First-principles data

| Formula | Case | Functional | Remark | Shortest bond length S-F [Å] | Longest bond length S-F [Å] | Bond length S-O (to the surface) [Å] | Height above the adsorbate-free surface's top heavy atom [Å] |
|---|---|---|---|---|---|---|---|
| pristine monoclinic ZrO2(-111) | S atom (in F3S; bonded to 3 F, and to O of the surface) of reacted SF4 (split into F3S (on O and Zr) and F (on Zr)), surface coverage 0.75 nm⁻² | r²SCAN+rVV10 | other products may be lower | 1.56 | 1.86 | 1.52 | 1.3 |